Relaxed structures from a DFT study of these cases:
- As on Si's site with added H near the interface of HfO2/SiO2 on Si0.75Ge0.25(001) strained to Si
- As on Si's site near the interface of HfO2/SiO2 on Si0.75Ge0.25(001) strained to Si

They can include metastable forms and reference structures, such as a clean host or a free molecule. Learned potentials proposed many of the starting structures, and made any amorphous part.

A periodic cell (AsGe22H5Hf33O130Si99, charge +2), relaxed in HSE06:
290
Lattice="10.8885 0 0 0 10.8885 0 1.0626 -0.3853 38.1647" pbc="T T T"
O 2.85 2.757 0.14
Si 4.056 3.852 0.222
O 8.318 8.136 0.19
Si 9.486 9.263 0.201
Si 1.6 1.739 0.327
Si 2.007 7.056 0.278
Si 4.075 9.391 0.271
Si 7.211 6.977 0.4
Si 7.507 1.797 0.483
Si 9.142 3.562 0.49
Ge 2.833 0.051 1.541
Si 0.254 8.13 1.493
Si 8.526 0.048 1.627
Si 5.685 2.768 1.61
Si 3.081 5.505 1.624
Ge 5.588 8.174 1.623
Ge 8.306 5.38 1.735
Ge 0.065 2.743 1.763
Si 4.304 1.365 2.928
Si 9.819 6.781 2.947
Ge 7.024 9.611 2.949
Ge 1.563 4.21 2.971
Si 1.524 9.512 2.962
Si 6.92 4.082 3.132
Si 4.339 6.798 3.102
Si 9.769 1.282 3.171
Ge 2.932 2.729 4.329
Ge 8.408 8.154 4.322
Si 5.618 0.03 4.356
Si 8.351 2.705 4.414
Si 0.21 5.498 4.414
Si 2.915 8.19 4.354
Si 5.656 5.467 4.503
Si 0.263 10.831 4.459
Si 6.981 1.353 5.729
Si 1.565 6.848 5.733
Si 4.293 9.534 5.746
Si 1.594 1.361 5.781
Si 4.256 4.097 5.754
Si 9.749 4.085 5.753
Si 7.052 6.827 5.801
Si 9.742 9.509 5.756
Si 2.964 0.022 7.132
Ge 8.357 -0.008 7.115
Si 0.211 2.718 7.138
Ge 5.607 2.705 7.105
Ge 2.907 5.471 7.128
Si 8.438 5.475 7.132
Si 5.666 8.186 7.144
Ge 11.067 8.136 7.151
Si 4.306 1.342 8.543
Si 9.747 1.348 8.503
Si 1.533 4.114 8.515
Ge 7.035 4.09 8.47
Si 4.312 6.808 8.509
Si 7.018 9.521 8.544
Ge 1.572 9.554 8.518
Si 9.725 6.791 8.587
Si 2.885 2.716 9.832
Si 5.679 0.001 9.91
Si 11.032 -0.022 9.892
Ge 8.378 2.699 9.919
Si 11.086 5.43 9.937
Si 5.715 5.494 9.86
Ge 2.981 8.174 9.93
Si 8.36 8.173 9.933
Si 1.524 1.367 11.139
Si 4.47 3.935 11.085
Si 7.072 1.263 11.338
Si 9.696 4.108 11.278
Si 1.52 6.849 11.28
Si 6.987 6.832 11.295
Si 4.372 9.55 11.282
Si 9.689 9.535 11.343
H 3.934 4.98 12.183
Ge 2.942 0.08 12.492
Ge 11.028 2.643 12.536
Ge 8.338 5.477 12.682
Si 11.079 8.188 12.689
Si 8.35 -0.057 12.821
As 5.697 2.674 12.754
Ge 5.67 8.193 12.75
Si 2.743 5.764 12.94
Ge 1.506 4.046 13.91
Si 1.633 9.597 13.891
Si 4.23 1.288 14.089
Si 9.76 1.311 14.081
Si 9.732 6.85 14.087
Si 6.994 4.142 14.18
Si 4.234 7.01 14.275
Ge 7.027 9.499 14.366
Si 0.537 0.174 15.316
Si 2.637 2.531 15.264
Si 8.677 2.926 15.348
Si 10.867 5.205 15.265
Si 3.245 8.848 15.414
Si 5.085 10.444 15.436
Si 5.79 5.758 15.494
O 1.593 1.362 15.688
Si 8.246 7.811 15.655
O 9.747 4.099 15.763
O 7.073 6.696 15.838
H 0.769 5.786 16.363
O 3.045 3.317 16.597
O 8.132 2.164 16.665
O 11.182 10.263 16.713
H 5.343 0.044 16.816
O 5.084 5.417 16.897
O 2.465 8.697 16.853
O 8.879 8.052 17.13
Si 1.25 9.387 17.726
O 6.451 3.551 17.991
Si 7.828 2.712 18.178
Si 2.565 3.383 18.159
O 1.045 3.983 18.224
O 10.03 5.905 18.151
Si 5.302 4.643 18.311
Si 9.772 7.485 18.392
O 11.198 8.247 18.355
O 9.204 3.473 18.601
O 2.648 1.895 18.735
O 3.81 4.214 18.8
Si 10.478 4.486 18.831
O 1.93 10.284 18.863
O 7.402 1.515 19.134
O 5.955 5.556 19.456
Si 2.046 0.774 19.727
O 8.996 7.74 19.796
O 11.436 1.29 20.072
O 6.647 10.074 20.134
Si 7.508 0.543 20.424
O 10.693 4.716 20.386
O 9.112 0.282 20.562
O 2.927 0.589 21.044
Si 6.382 5.194 20.991
Si 10.358 1.04 21.231
O 7.817 4.522 21.233
Si 9.184 7.994 21.402
Hf 5.98 8.812 21.492
O 5.264 4.174 21.597
O 6.383 6.672 21.662
O 10.365 8.944 21.738
O 7.066 1.198 21.815
O 3.233 5.763 21.83
Hf 9.693 4.464 22.028
O 4.135 8.227 21.999
O 10.006 2.422 22.066
O 9.297 6.578 22.231
O 7.85 8.579 22.214
O 2.852 3.148 22.34
O 1.545 7.709 22.308
Si 3.875 4.379 22.368
O 10.991 0.274 22.505
Si 3.006 7.198 22.527
O 5.379 10.279 22.754
Hf 3.14 1.041 22.975
O 11.27 4.813 23.313
Hf 0.685 9.235 23.292
O 2.576 9.96 23.445
Hf 7.569 6.658 23.51
Hf 6.569 0.852 23.715
O 4.89 1.956 23.757
O 1.566 1.82 23.876
O 3.827 4.617 24.016
O 6.463 5.027 23.981
Hf 10.421 1.54 24.136
O 8.846 4.87 24.104
O 8.392 1.991 24.172
O 3.345 7.23 24.198
O 5.867 7.63 24.195
Hf 1.833 3.832 24.346
Hf 4.423 9.209 24.31
O 11.454 7.828 24.82
Hf 10.418 6.034 24.907
O 10.632 10.607 24.902
O 8.728 7.447 24.955
O 6.208 10.159 25.067
O 3.699 0.337 25.22
Hf 7.483 3.615 25.183
Hf 5.032 5.929 25.152
O 10.995 3.073 25.423
O 1.371 5.486 25.622
O 6.568 1.681 25.706
Hf 4.532 2.198 25.891
O 2.704 3.005 26.052
O 5.573 4.016 26.084
Hf 2.146 7.319 26.177
O 3.699 8.779 26.198
O 6.693 6.266 26.483
O 3.747 6.033 26.669
O 8.598 9.766 26.69
O 9.78 5.992 26.776
Hf 6.813 -0.254 26.934
O 1.446 0.774 27.019
Hf 8.293 7.582 26.958
O 1.269 9.118 27.037
Hf 10.515 10.425 26.958
O 7.976 3.753 27.073
Hf 3.004 10.472 27.083
O 9.92 1.456 27.199
Hf 0.926 2.71 27.327
O 4.683 0.886 27.512
O 6.504 8.805 27.728
Hf 6.502 4.917 28.059
O 1.931 6.896 28.23
O 9.965 7.928 28.191
O 7.254 1.131 28.352
O 10.377 3.908 28.369
Hf 8.863 2.493 28.543
O 2.237 3.777 28.482
O 4.903 3.661 28.612
Hf 3.366 5.465 28.651
O 8.014 6.171 28.709
Hf 9.946 5.851 28.915
O 5.208 6.383 29.007
O 2.758 9.713 29.035
O 10.613 10.324 29.034
Hf 0.823 8.505 29.139
Hf 5.59 1.876 29.364
O 0.915 1.861 29.521
O 7.289 3.461 29.571
Hf 5.768 8.319 29.558
O 5.396 10.463 29.802
O 3.729 1.497 30.066
O 11.058 6.93 30.28
O 9.258 1.864 30.433
Hf 2.352 2.959 30.363
O 2.893 5.096 30.537
O 7.378 8.203 30.544
Hf 10.887 0.478 30.745
Hf 3.606 10.353 30.681
O 9.536 4.638 30.922
O 0.898 9.35 31.047
O 4.408 8.467 31.06
O 5.854 2.48 31.408
Hf 7.924 3.228 31.558
O 1.944 0.837 31.765
O 1.062 3.678 31.824
Si 10.582 4.484 32.13
Si 7.711 8.401 32.107
O 3.508 3.378 32.224
O 7.073 4.91 32.253
Hf 11.156 7.851 32.294
O 9.878 0.087 32.441
O 2.396 7.203 32.426
O 9.169 7.842 32.378
O 7.46 9.946 32.486
Hf 2.514 5.178 32.609
Si 4.827 2.587 32.67
O 7.815 1.702 32.812
O 11.238 5.8 32.78
O 6.505 7.582 32.923
O 3.217 9.831 32.863
Si 8.41 0.238 33.084
Si 2.743 0.463 33.149
O 4.248 1.114 33.057
O 4.731 5.942 33.109
Hf 4.057 7.943 33.117
O 9.78 3.57 33.243
Si 6.378 5.932 33.251
O 5.427 3.299 34.013
O 11.2 8.692 34.102
O 1.922 0.771 34.47
O 2.434 5.182 34.58
O 8.269 0.047 34.712
O 7.189 5.834 34.669
Si 9.987 3.414 34.891
O 3.424 7.595 34.986
O 11.51 2.869 35.257
O 8.807 2.481 35.449
O 9.272 7.442 35.431
O 3.49 2.514 35.521
Si 5.113 2.77 35.528
O 9.632 4.885 35.45
Si 10.769 8.112 35.524
Si 1.956 1.941 35.591
Si 8.492 6.039 35.616
Si 2.448 6.433 35.589
Si 7.81 1.222 35.708
O 6.2 1.552 35.676
O 11.839 6.969 35.918
O 5.445 3.756 36.796
O 10.812 9.188 36.784
O 1.866 1.243 37.059
O 2.86 5.852 37.066
O 7.874 5.972 37.125
O 8.111 0.756 37.226
H 5.797 9.582 37.24
H 10.72 3.631 37.354
O 4.013 7.919 37.99

A periodic cell (AsGe22H5Hf33O130Si99, charge +1, net moment 1 μB), relaxed in HSE06:
290
Lattice="10.8885 0 0 0 10.8885 0 1.0626 -0.3853 38.1647" pbc="T T T"
O 2.833 2.776 0.118
Si 4.039 3.87 0.224
O 8.303 8.15 0.167
Si 9.472 9.277 0.203
Si 1.59 1.753 0.333
Si 1.993 7.074 0.289
Si 4.061 9.405 0.28
Si 7.199 6.992 0.404
Si 7.492 1.811 0.494
Si 9.128 3.575 0.498
Ge 2.822 0.068 1.549
Si 0.238 8.147 1.498
Si 8.511 0.06 1.633
Si 5.666 2.79 1.607
Si 3.064 5.52 1.632
Ge 5.576 8.19 1.628
Ge 8.293 5.398 1.739
Ge 0.055 2.759 1.766
Si 4.287 1.394 2.933
Ge 1.546 4.228 2.983
Si 9.803 6.802 2.954
Si 1.507 9.532 2.966
Ge 7.01 9.627 2.96
Si 6.897 4.103 3.131
Si 4.323 6.816 3.107
Si 9.755 1.299 3.175
Ge 2.917 2.751 4.344
Ge 8.394 8.171 4.335
Si 5.607 0.063 4.356
Si 8.326 2.722 4.409
Si 0.189 5.518 4.423
Si 2.9 8.213 4.357
Si 0.248 -0.039 4.466
Si 5.638 5.487 4.51
Si 6.972 1.373 5.744
Si 9.707 4.108 5.748
Si 1.554 6.866 5.737
Si 4.273 9.579 5.737
Si 1.573 1.381 5.792
Si 4.246 4.115 5.771
Si 7.03 6.847 5.812
Si 9.732 9.525 5.768
Ge 8.352 0.01 7.134
Si 2.956 0.056 7.148
Ge 5.601 2.722 7.123
Si 11.053 2.739 7.121
Ge 2.892 5.494 7.138
Si 5.65 8.243 7.124
Si 8.4 5.483 7.152
Ge 11.059 8.153 7.162
Si 9.729 1.375 8.529
Si 1.483 4.12 8.485
Ge 6.985 4.126 8.515
Si 4.301 6.881 8.477
Ge 1.558 9.585 8.525
Si 4.283 1.384 8.569
Si 9.705 6.806 8.587
Si 7.003 9.547 8.56
Si 2.868 2.793 9.809
Si 5.639 5.556 9.844
Si 5.661 0.025 9.933
Si 11.04 0.008 9.917
Ge 8.351 2.724 9.949
Si 11.077 5.452 9.928
Ge 2.948 8.188 9.934
Si 8.354 8.185 9.942
Si 1.568 1.395 11.14
Si 4.104 4.334 11.082
Si 9.723 4.101 11.284
Si 1.529 6.828 11.3
Si 6.981 6.821 11.283
Si 4.38 9.533 11.288
Si 9.72 9.515 11.349
Si 7.112 1.222 11.374
H 4.966 3.405 12.01
Ge 2.988 0.089 12.51
Ge 11.067 2.642 12.553
Ge 8.345 5.452 12.675
Si 2.935 5.576 12.665
Si 11.095 8.163 12.685
Si 8.392 -0.094 12.833
Ge 5.687 8.168 12.755
As 5.997 2.371 13.139
Ge 1.609 4.052 13.857
Si 1.675 9.561 13.88
Si 9.804 1.287 14.077
Si 9.765 6.799 14.093
Si 4.282 1.165 14.221
Si 4.241 6.868 14.171
Si 7.124 4.112 14.282
Ge 7.052 9.462 14.366
Si 10.993 5.187 15.25
Si 0.583 0.145 15.3
Si 2.668 2.506 15.253
Si 8.826 2.927 15.401
Si 3.25 8.687 15.379
Si 5.822 5.727 15.478
Si 5.077 10.264 15.504
Si 8.272 7.778 15.641
O 1.606 1.355 15.697
O 9.947 4.043 15.841
O 7.073 6.698 15.861
H 0.871 5.833 16.334
O 3.047 3.313 16.593
O 8.25 2.151 16.706
O 11.224 10.233 16.704
O 2.452 8.582 16.829
O 5.104 5.397 16.889
H 5.323 10.693 16.908
O 8.899 8.033 17.129
Si 1.284 9.339 17.698
O 6.504 3.542 17.983
Si 7.881 2.707 18.19
Si 2.598 3.361 18.153
O 10.067 5.898 18.157
O 1.087 3.974 18.268
Si 5.337 4.62 18.289
Si 9.79 7.477 18.385
O 11.207 8.251 18.388
O 2.674 1.871 18.731
O 9.236 3.475 18.667
O 3.857 4.17 18.801
Si 10.519 4.488 18.841
O 1.994 10.242 18.828
O 7.431 1.516 19.15
O 5.978 5.531 19.452
Si 2.075 0.73 19.693
O 9.007 7.718 19.799
O 0.568 1.228 20.047
O 6.66 10.066 20.136
Si 7.526 0.534 20.424
O 10.725 4.738 20.402
O 9.125 0.254 20.578
O 2.94 0.561 21.032
Si 6.39 5.175 20.985
Si 10.386 1.013 21.215
O 7.825 4.512 21.254
Si 9.194 7.973 21.398
Hf 5.993 8.794 21.477
O 5.274 4.156 21.601
O 6.383 6.653 21.662
O 7.081 1.186 21.817
O 3.244 5.75 21.832
O 10.364 8.93 21.756
O 10.035 2.401 22.047
Hf 9.709 4.448 22.014
O 4.148 8.216 22.019
O 9.311 6.563 22.24
O 7.854 8.555 22.209
O 2.857 3.134 22.333
O 1.556 7.696 22.31
Si 3.883 4.362 22.363
O 11.024 0.26 22.498
Si 3.016 7.182 22.53
O 5.399 10.257 22.749
Hf 3.144 1.026 22.953
O 11.277 4.795 23.319
Hf 0.696 9.222 23.291
O 2.589 9.947 23.445
Hf 7.575 6.635 23.502
Hf 6.579 0.836 23.707
O 4.895 1.933 23.746
O 1.581 1.808 23.877
O 3.835 4.596 24.014
O 6.469 5.007 23.987
Hf 10.434 1.53 24.119
O 8.853 4.856 24.11
O 8.405 1.98 24.167
O 3.35 7.209 24.202
O 5.875 7.608 24.201
Hf 1.841 3.818 24.345
Hf 4.435 9.19 24.301
O 11.461 7.817 24.821
Hf 10.423 6.024 24.901
O 10.637 10.6 24.898
O 8.728 7.434 24.952
O 6.215 10.145 25.065
O 3.707 0.323 25.224
Hf 7.494 3.601 25.181
Hf 5.038 5.912 25.153
O 11.004 3.052 25.422
O 1.374 5.473 25.623
O 6.576 1.668 25.699
Hf 4.536 2.183 25.879
O 2.711 2.994 26.055
O 5.58 4 26.089
Hf 2.152 7.306 26.176
O 3.704 8.766 26.193
O 6.695 6.258 26.487
O 3.752 6.019 26.67
O 8.604 9.757 26.688
O 9.785 5.985 26.773
Hf 6.82 -0.259 26.93
O 1.452 0.763 27.019
Hf 8.297 7.572 26.953
O 1.275 9.109 27.035
Hf 10.522 10.418 26.955
O 7.982 3.745 27.074
Hf 3.012 10.461 27.077
O 9.925 1.446 27.206
Hf 0.931 2.7 27.327
O 4.688 0.883 27.509
O 6.505 8.805 27.728
Hf 6.507 4.909 28.06
O 1.938 6.889 28.23
O 9.97 7.922 28.186
O 7.257 1.127 28.351
O 10.382 3.902 28.366
Hf 8.868 2.487 28.544
O 2.239 3.771 28.483
O 4.905 3.665 28.623
Hf 3.373 5.456 28.654
O 8.02 6.164 28.708
Hf 9.952 5.846 28.913
O 5.213 6.382 29.009
O 2.765 9.706 29.035
O 10.617 10.317 29.032
Hf 0.828 8.499 29.139
Hf 5.592 1.872 29.365
O 0.916 1.855 29.52
O 7.293 3.455 29.571
Hf 5.766 8.319 29.556
O 5.399 10.467 29.806
O 3.728 1.496 30.062
O 11.062 6.925 30.277
O 9.262 1.86 30.433
Hf 2.351 2.956 30.365
O 2.891 5.092 30.538
O 7.378 8.204 30.54
Hf 10.887 0.473 30.745
Hf 3.606 10.353 30.682
O 9.538 4.637 30.916
O 0.899 9.346 31.046
O 4.408 8.469 31.059
O 5.852 2.482 31.406
Hf 7.924 3.227 31.56
O 1.943 0.835 31.763
O 1.06 3.675 31.825
Si 10.58 4.483 32.128
Si 7.712 8.398 32.105
O 3.506 3.375 32.224
O 7.071 4.91 32.247
Hf 11.158 7.851 32.299
O 9.876 0.085 32.441
O 2.395 7.201 32.423
O 9.169 7.835 32.367
O 7.463 9.941 32.487
Hf 2.514 5.176 32.615
Si 4.826 2.586 32.672
O 7.812 1.697 32.802
O 11.238 5.798 32.778
O 6.504 7.579 32.918
O 3.213 9.829 32.862
O 4.248 1.11 33.048
Si 8.409 0.236 33.087
Si 2.741 0.462 33.15
O 4.729 5.941 33.106
Hf 4.055 7.942 33.12
O 9.771 3.573 33.238
Si 6.376 5.93 33.25
O 5.424 3.301 34.01
O 11.19 8.7 34.096
O 1.918 0.773 34.467
O 2.435 5.189 34.58
O 8.262 0.053 34.713
O 7.185 5.833 34.665
Si 9.98 3.419 34.892
O 3.419 7.6 34.981
O 11.504 2.872 35.244
O 8.796 2.486 35.435
O 9.626 4.892 35.442
O 9.264 7.448 35.417
O 3.482 2.518 35.503
Si 5.105 2.777 35.531
Si 10.759 8.122 35.525
Si 1.95 1.944 35.592
Si 8.486 6.046 35.62
Si 2.442 6.44 35.595
Si 7.803 1.228 35.714
O 6.193 1.557 35.672
O 11.829 6.973 35.9
O 5.433 3.769 36.79
O 10.806 9.196 36.779
O 1.859 1.25 37.055
O 2.849 5.868 37.07
O 7.866 5.982 37.122
O 8.107 0.769 37.227
H 5.778 9.595 37.243
H 10.692 3.632 37.351
O 4 7.933 37.986

A periodic cell (AsGe22H5Hf33O130Si99), relaxed in HSE06:
290
Lattice="10.8885 0 0 0 10.8885 0 1.0626 -0.3853 38.1647" pbc="T T T"
O 2.836 2.768 0.098
O 8.308 8.141 0.147
Si 4.04 3.863 0.229
Si 9.473 9.272 0.207
Si 1.593 1.748 0.336
Si 1.994 7.07 0.296
Si 4.063 9.398 0.286
Si 7.201 6.988 0.408
Si 7.491 1.805 0.502
Si 9.127 3.569 0.503
Si 0.24 8.143 1.503
Ge 2.823 0.062 1.554
Si 8.51 0.052 1.635
Si 5.665 2.784 1.613
Si 3.064 5.513 1.635
Ge 5.58 8.185 1.634
Ge 8.295 5.394 1.742
Ge 0.059 2.755 1.768
Si 4.288 1.388 2.941
Ge 1.549 4.22 2.991
Si 9.804 6.796 2.961
Si 1.509 9.527 2.973
Ge 7.014 9.62 2.968
Si 6.899 4.099 3.136
Si 4.326 6.808 3.11
Si 9.757 1.292 3.175
Ge 8.397 8.165 4.345
Si 5.611 0.057 4.362
Ge 2.919 2.744 4.356
Si 8.33 2.715 4.411
Si 0.192 5.512 4.428
Si 2.905 8.206 4.362
Si 0.249 -0.044 4.472
Si 5.64 5.481 4.517
Si 1.557 6.86 5.742
Si 4.281 9.569 5.742
Si 1.574 1.373 5.801
Si 6.975 1.37 5.751
Si 4.249 4.11 5.781
Si 9.714 4.096 5.753
Si 7.034 6.841 5.822
Si 9.734 9.522 5.777
Si 2.964 0.047 7.149
Ge 8.354 0.009 7.143
Ge 5.606 2.718 7.135
Si 11.056 2.73 7.136
Ge 2.893 5.49 7.147
Si 5.656 8.237 7.137
Si 8.406 5.471 7.153
Ge 11.064 8.148 7.168
Si 9.723 1.372 8.547
Si 1.491 4.111 8.497
Ge 6.992 4.126 8.524
Si 4.305 6.875 8.487
Ge 1.565 9.581 8.529
Si 4.281 1.376 8.575
Si 9.709 6.796 8.587
Si 7.003 9.552 8.574
Si 2.885 2.796 9.821
Si 5.67 0.04 9.949
Si 11.047 -0.001 9.918
Si 11.081 5.445 9.934
Si 5.628 5.539 9.85
Ge 2.953 8.184 9.943
Si 8.362 8.18 9.937
Ge 8.331 2.71 9.969
Si 1.575 1.392 11.136
Si 4.21 4.225 11.145
Si 9.72 4.094 11.285
Si 1.564 6.791 11.307
Si 6.979 6.819 11.268
Si 4.383 9.537 11.291
Si 9.752 9.482 11.344
Si 7.08 1.245 11.421
H 5.083 3.326 11.941
Ge 2.999 0.102 12.516
Ge 11.067 2.632 12.553
Si 2.984 5.523 12.649
Ge 8.33 5.451 12.667
Si 11.122 8.135 12.684
Si 8.414 -0.11 12.801
Ge 5.691 8.163 12.752
As 6.395 1.999 13.578
Ge 1.604 4.056 13.851
Si 1.666 9.57 13.872
Si 9.774 1.304 14.077
Si 9.751 6.8 14.087
Si 4.292 1.204 14.208
Si 4.23 6.861 14.161
Si 7.094 4.131 14.263
Ge 7.036 9.488 14.356
Si 2.661 2.504 15.241
Si 11.001 5.206 15.244
Si 0.568 0.166 15.283
Si 8.827 2.999 15.39
Si 3.229 8.672 15.366
Si 5.828 5.745 15.463
Si 5.021 10.26 15.486
Si 8.254 7.802 15.627
O 1.595 1.363 15.713
O 9.997 4.053 15.888
O 7.055 6.73 15.892
H 0.891 5.873 16.309
O 3.044 3.316 16.587
O 8.267 2.201 16.704
O 11.213 10.241 16.693
O 2.424 8.559 16.823
O 5.109 5.395 16.88
H 5.285 10.637 16.904
O 8.894 8.052 17.123
Si 1.272 9.345 17.675
O 6.504 3.549 18.028
Si 2.6 3.374 18.139
Si 7.891 2.725 18.183
O 10.067 5.919 18.165
O 1.092 3.989 18.278
Si 5.332 4.632 18.279
Si 9.781 7.498 18.371
O 11.191 8.281 18.407
O 2.675 1.889 18.739
O 9.236 3.493 18.701
O 3.854 4.183 18.801
Si 10.522 4.505 18.831
O 1.993 10.249 18.809
O 7.46 1.516 19.139
O 5.96 5.553 19.452
Si 2.069 0.733 19.669
O 8.998 7.727 19.799
O 0.561 1.227 20.037
O 6.659 10.076 20.135
Si 7.528 0.545 20.413
O 10.73 4.759 20.4
O 9.119 0.248 20.604
O 2.925 0.563 21.022
Si 6.378 5.182 20.973
Si 10.388 1.015 21.209
O 7.816 4.528 21.263
Si 9.187 7.976 21.393
Hf 5.991 8.794 21.457
O 5.27 4.16 21.6
O 6.367 6.655 21.667
O 7.068 1.201 21.805
O 3.239 5.757 21.832
O 10.349 8.936 21.774
O 10.037 2.404 22.045
Hf 9.708 4.455 21.992
O 4.149 8.224 22.044
O 9.309 6.568 22.244
O 7.842 8.553 22.206
O 2.847 3.142 22.329
O 1.553 7.704 22.31
Si 3.877 4.366 22.356
O 11.038 0.269 22.493
Si 3.011 7.186 22.533
O 5.405 10.254 22.739
Hf 3.131 1.03 22.932
O 11.269 4.797 23.317
Hf 0.693 9.23 23.289
O 2.588 9.955 23.445
Hf 7.567 6.629 23.492
Hf 6.573 0.84 23.69
O 4.884 1.929 23.735
O 1.58 1.814 23.878
O 3.831 4.596 24.011
O 6.461 5.003 23.99
Hf 10.431 1.537 24.106
O 8.846 4.859 24.112
O 8.402 1.981 24.162
O 3.34 7.207 24.206
O 5.87 7.601 24.213
Hf 1.836 3.823 24.339
Hf 4.436 9.188 24.289
O 11.455 7.823 24.821
Hf 10.416 6.028 24.892
O 8.718 7.435 24.948
O 10.632 10.608 24.894
O 6.213 10.146 25.056
O 3.706 0.323 25.229
Hf 7.492 3.602 25.177
Hf 5.032 5.91 25.153
O 10.999 3.053 25.419
O 1.366 5.477 25.619
O 6.569 1.67 25.689
Hf 4.529 2.181 25.867
O 2.707 2.999 26.053
O 5.576 4 26.094
Hf 2.147 7.309 26.172
O 3.7 8.767 26.188
O 6.689 6.26 26.491
O 3.745 6.019 26.67
O 8.602 9.76 26.683
O 9.779 5.99 26.768
Hf 6.819 -0.253 26.917
Hf 8.293 7.572 26.946
Hf 10.521 10.421 26.948
O 1.451 0.764 27.018
O 1.272 9.113 27.033
O 7.978 3.746 27.072
Hf 3.013 10.463 27.072
O 9.923 1.448 27.206
Hf 0.929 2.702 27.321
O 4.686 0.89 27.508
O 6.498 8.814 27.723
Hf 6.503 4.91 28.059
O 1.934 6.892 28.228
O 9.967 7.924 28.183
O 7.254 1.131 28.344
O 10.379 3.905 28.361
Hf 8.866 2.49 28.541
O 2.234 3.775 28.48
O 4.901 3.673 28.631
Hf 3.37 5.459 28.653
O 8.017 6.164 28.707
Hf 9.95 5.848 28.907
O 5.209 6.389 29.007
O 2.764 9.708 29.034
O 10.615 10.319 29.028
Hf 0.824 8.501 29.136
Hf 5.588 1.873 29.361
O 0.914 1.858 29.519
O 7.29 3.456 29.569
Hf 5.761 8.325 29.552
O 5.397 10.475 29.808
O 3.723 1.499 30.057
O 11.059 6.926 30.272
O 9.26 1.861 30.429
Hf 2.349 2.96 30.362
O 2.886 5.095 30.536
O 7.373 8.208 30.534
Hf 10.885 0.474 30.741
Hf 3.602 10.357 30.682
O 9.536 4.637 30.913
O 0.895 9.347 31.043
O 4.406 8.473 31.056
O 5.848 2.483 31.403
Hf 7.922 3.228 31.558
O 1.94 0.834 31.759
O 1.057 3.674 31.823
Si 10.577 4.482 32.127
Si 7.709 8.398 32.1
O 3.504 3.376 32.22
O 7.068 4.912 32.242
Hf 11.156 7.852 32.3
O 9.874 0.087 32.437
O 2.393 7.202 32.419
O 9.167 7.834 32.357
O 7.462 9.941 32.483
Hf 2.511 5.176 32.616
Si 4.823 2.587 32.67
O 7.809 1.695 32.793
O 11.236 5.798 32.773
O 6.503 7.579 32.913
O 3.208 9.829 32.859
O 4.245 1.108 33.037
Si 8.407 0.237 33.087
Si 2.737 0.462 33.148
O 4.728 5.942 33.102
Hf 4.052 7.942 33.12
O 9.767 3.573 33.234
Si 6.375 5.93 33.249
O 5.422 3.299 34.008
O 11.183 8.702 34.093
O 1.914 0.773 34.463
O 2.438 5.191 34.577
O 8.259 0.055 34.709
O 7.184 5.834 34.661
Si 9.978 3.419 34.893
O 3.416 7.599 34.976
O 11.504 2.871 35.235
O 8.791 2.485 35.424
O 9.624 4.893 35.434
O 9.26 7.448 35.406
O 3.48 2.517 35.49
Si 5.104 2.776 35.534
Si 10.754 8.123 35.525
Si 1.949 1.942 35.594
Si 8.483 6.046 35.622
Si 2.44 6.44 35.598
Si 7.8 1.227 35.718
O 6.19 1.553 35.663
O 11.824 6.969 35.882
O 5.434 3.767 36.787
O 10.808 9.193 36.776
O 1.861 1.246 37.051
O 2.844 5.869 37.069
O 7.864 5.981 37.12
O 8.108 0.77 37.225
H 5.777 9.587 37.246
H 10.679 3.616 37.346
O 4.005 7.924 37.981
